A (110) slab of IrRh3 [Pmmm, No. 47] (8.8 Å thin film) was studied in PBEsol (remark: doubtful), where its density of states within about 0.2 eV of the Fermi level equals 1.393 states/eV per atom.
A (11-20) slab of BiSF [P6_3mc, No. 186] (8.1 Å thin film) was studied in N12, where its electron affinity equals 3.30 eV.